Calculated properties

[r2SCAN+rVV10] C10H11NO3S (P-1): electrons per atom (filled shells, N 2p) = 3.9, band centre from the valence band top (filled shells, N 2p) = -3.16 eV, electrons per atom (filled shells, S 3p) = 1.7, band centre from the valence band top (filled shells, S 3p) = -6.97 eV